BaGe<sub>2</sub> in Pnma, No. 62 by r2SCAN+rVV10 => heat of formation -0.64 eV/atom
RbCaF<sub>3</sub>(100)/Ba<sub>2</sub>PdF<sub>6</sub>(100) by r2SCAN+rVV10 => W<sub>sep</sub> 1.13 J m-2, shortest distance across the interface 2.17 Å, interfacial dipole shift -2.19 eV